Computed values

[PET-MAD-S 1.6 (machine-learned potential)] Al2CdTe4 (space group P-42m, no. 111): B0 = 33 GPa
[DFT-LDA] BaSb2Te4 (space group R-3m, no. 166): B0 = 47 GPa
[PET-MAD-S 1.6 (machine-learned potential)] ordered Hg0.6Zn0.4Se (space group R3m, no. 160): B0 = 51 GPa
[PET-OMAD-S+D3(BJ) (machine-learned potential)] BeZn4S5 (space group I-4m2): B0 = 85 GPa
[r2SCAN meta-GGA] rock-salt GaP (space group Fm-3m): B0 = 99 GPa; vs measured: GaP (zincblende, F-43m): bulk modulus 88.7 GPa
[MACE-MPA-0 (machine-learned potential)] Al2HfMgO6 (space group R3, no. 146): B0 = 168 GPa
[DFT (PBEsol)] NZr4 (space group Pm-3m, no. 221): B0 = 144 GPa
[DFT (PBEsol)] BaSSe2 (space group Cc, no. 9): B0 = 19 GPa
[DFT (PBEsol)] BIn3NSb3 (space group R3m, no. 160): B0 = 55 GPa
[DFT (PBEsol)] Hg2S3SeZn2 (space group C2, no. 5): B0 = 66 GPa
[PET-MAD-S 1.6 (machine-learned potential)] AlN2Nb4Ru (space group P-6m2, no. 187): B0 = 204 GPa
[SevenNet-l3i5 (machine-learned potential)] CsH5K2Rb2 (space group C2/m, no. 12): B0 = 18 GPa